First-principles data

Q: What does r2SCAN on HSE06 geometries give for the Ga_{In}-O_{i} complex in bixbyite indium oxide (charge +1, spin 1/2, on the In site with 6 O at a mean 2.19 Å, about C1 symmetry, nucleus: In with 6 O at 2.09 to 2.23 Å, 3.17 Å from the atom with the most spin)?
A: The indium-115 quadrupole coupling constant eQV_zz/h is 166 MHz and the Voronoi spin population of the atom is 0.000 electrons.